DFT results

Within r2SCAN+SOC, Ta at the Nb position (Ta_{Nb}) in NbMo7 (#123) (1 out of 4) (remark: doubtful: it includes the strain energy of another functional's geometry) is found to have a substitution energy of -0.15 eV.
Within PBEsol, Al at the Si position (Al_{Si}) in HfGe2Si3N8 (#166) (1 out of 6) is found to have a substitution energy of 0.68 eV.